First-principles data

optB88-vdW//rev-vdW-DF2 gives Ir(cyclo[CH2CHCHCHCHCH])(MeCp) adsorbed on Ir(100) (remark: the same calculation in rev-vdW-DF2 missed its lab check; a bond is so stretched that an adsorbate may be little more than its pieces; an adsorbate's ring lies on the surface, and has nearly left its metal) a formation energy (reference species: Ir(s), CH4(g), H2(g)) of 8.58 eV.
r2SCAN gives P63mc 4H-SiC with 6.25% V occupancy of the Si sublattice (3.0×10²¹ cm⁻³) (periodic array of neutral dopants, site beside 4 C (quasi-cubic), at the undoped r2SCAN lattice, no spin-orbit coupling) (remark: not checked against measurements) a calculated ε̄_d(maj) − EV of the in-gap V d level, majority spin of 1.58 eV, a calculated lower band edge of the majority-channel V d gap level with respect to the VBM of 1.37 eV, a calculated majority-spin V d gap-level top, E − E_VBM of 1.90 eV, an occupation of the majority-spin V d level in the band gap of 50 % and a share on V of the majority-spin V d level in the gap of 83 %.
DD-r2SCAN gives the Sn–C complex (Sn_Hf–C_O) in monoclinic hafnium dioxide (O site surrounded by 3 Hf atoms averaging 2.08 Å away, m_tot(q = +1) = 1 μB, m_tot(q = 0) = 2 μB) (remark: one charge is never the lowest (negative U); the spin is unsure; one vibration describes it poorly; from an extrapolated curve; such values missed their lab check) a SHR in charge state 0, from the geometry of charge state +1 of 120.
optB88-vdW//rev-vdW-DF2 predicts that the reaction Ru(dmbd)(CO)3* → Ru(CH3C(CH2)C(CH2)CH2)(CO)3* + H* on Al-terminated RuAl(100) precovered with 1.2 dmbd per nm² (1.61 nm² cell, dmbd: 2,3-dimethylbutadiene) (remark: the same calculation in rev-vdW-DF2 missed its lab check on clean surfaces' barriers; the barrier may be far too high, as the path may not begin at the reactant's lowest pose; it binds differently on the clean surface) has a ΔETS relative to the clean surface (gas-phase reference for both) of 0.61 eV.
RPBE//rev-vdW-DF2 gives the reaction Al(CH3)3* → Al(CH3)2* + CH3* on Al/Ni-terminated NiAl(110) precovered with 3.0 (EtCp) per nm² (1.64 nm² cell) (remark: the saddle has no imaginary mode on a rigid slab; the layer rearranges into a higher form than its reference, and a lower one may exist; it binds differently on the clean surface; the clean surface's cell may differ in width) a ΔETS relative to the clean surface (gas-phase reference for both) of 0.55 eV.
r2SCAN predicts that the vacancy–P complex (v_Si–P_Si) in α-quartz silicon(IV) oxide in P3221, #154 (μ_tot(q = -2) = 1 μB, μ_tot(q = -3) = 0 μB, q = -3 in a metastable atomic configuration) (remark: one charge is never the lowest (negative U); an unsure charge correction; one vibration describes it poorly; such values missed their lab check) has a SHR in charge state -2, from the geometry of charge state -3 of 44, an effective vibrational energy ħΩ of the charge -2 state along the -2/-3 configuration coordinate of 20 meV, a SHR in charge state -3, from the geometry of charge state -2 of 72, an effective vibrational energy ħΩ of the charge -3 state along the -2/-3 configuration coordinate of 21 meV and a 0 K emission peak width (FWHM) for capture of a VBM hole by the -3 charge state of 0.51 eV.
rev-vdW-DF2//r2SCAN+rVV10 predicts that NO/r-SnO2(110) (clean) (non-dissociative adsorption, θ = 0.78 nm⁻²) (remark: not checked against measurements; a self-trapped state could be lower; the gap nearly closes, so it's sensitive to the cell and method; depends on the slab's thickness) has an energy of adsorption, negative when adsorption is favorable of -0.99 eV.
HSE06 on r2SCAN+rVV10 geometries gives zinc blende AlN with Li on 8.33% of the cation sites and P on 8.33% of the cation sites (stress-free, one quasi-random Al40Li4P4N48 cell) (remark: not checked against measurements) a ΔEv relative to wurtzite (anion alignment) of 0.60 eV and a ΔCBM vs. wurtzite, anion alignment of 0.18 eV.